First-principles data

Formula; Case; Functional; Remark; Result
amorphous Ta2O5 with 4.7 OH/nm²; "reaction C4H9S* → C4H8 + S* + H* at a full inhibitor layer of butanethiol (bound by BuSH + OH* → C4H9S* + H2O; 3.1 per nm²), cell footprint 1.27 nm²"; r2SCAN+rVV10; "one patch of a glass that a learned potential made; the slab has a lower form"; "d_TS(H–O) of the bond formed in the reaction 1.26 Å; S–C separation at the saddle point for the bond that breaks 2.58 Å; C–H separation at the saddle point for the bond that breaks 1.36 Å; lower bound for the imaginary normal-mode frequency of the first-order saddle point 1014 cm^-1; ZPE correction to E_a -0.19 eV"
amorphous SiO2 with 4.1 OH/nm²; reaction O-H* + Si(OMe)4 → O-Si(OMe)3* + MeOH (first ligand exchange), cell cross-section 1.45 nm² parallel to the surface; r2SCAN+rVV10; one patch of a glass that a learned potential made; "distance between H and O at the transition state, the shorter of two bonds the reaction forms 1.16 Å; TS bond distance H-O, longer of the two bonds formed in the reaction 1.22 Å; transition-state interatomic distance of the Si–O bond made in the reaction 1.88 Å; transition-state interatomic distance of the O–H bond broken in the reaction, smaller of two values 1.19 Å; TS bond length of the longer of the two O–H bonds that are cleaved 1.22 Å; R(Si-O) in the transition-state geometry, bond broken 1.78 Å"
Mo native oxide, modeled as a-MoO3 with 4.1 OH/nm²; "reaction AcOH → OAc* + H* (by O-H scission; AcOH = acetic acid), cell footprint 1.46 nm²"; r2SCAN+rVV10; one patch of a glass that a learned potential made; "d_TS(H–O) of the bond formed in the reaction 1.28 Å; d_TS(O–Mo) of the bond formed in the reaction 2.06 Å; O–H separation at the saddle point for the bond that breaks 1.12 Å; lower bound for the imaginary normal-mode frequency of the first-order saddle point 142 cm^-1"
amorphous Al2O3 with 7.2 OH/nm²; "reaction C2F3O2* + H2 → CF3COOH + H* at a full inhibitor layer of CF3COOH (bound by CF3COOH + OH* → C2O2F3* + H2O; 3.6 per nm²), cell footprint 1.11 nm²"; r2SCAN+rVV10; "one patch of a glass that a learned potential made; the slab has a lower form"; "d_TS(H–O) of the bond formed in the reaction 1.15 Å; d_TS(H–Al) of the bond formed in the reaction 1.76 Å; H-H separation in the transition state, bond broken in the reaction 1.05 Å; O–Al separation at the saddle point for the bond that breaks 2.30 Å; lower bound for the imaginary normal-mode frequency of the first-order saddle point 279 cm^-1; ΔZPE‡ relative to the separated reactants 0.13 eV"